First-principles data

Calculations on diffusion of interstitial chlorine in zinc-blende ZnS (path: the lowest for long-range travel, charge +1) with r2SCAN meta-GGA (remark: not checked against measurements) yield a diffusion energy barrier of 0.72 eV.

With r2SCAN meta-GGA, we obtain for diffusion of interstitial silver in dinickel silicide (Ni₂Si) [Pnma] (c > a > b) (remark: not checked against measurements; the whole cell distorts, so it may depend on the cell's size) a migration energy along [010] of 1.50 eV, a migration barrier within the (100) plane of 1.75 eV, a 3D migration barrier of 1.79 eV and a solution energy at the highest saddle point, relative to bulk Ag of 6.30 eV.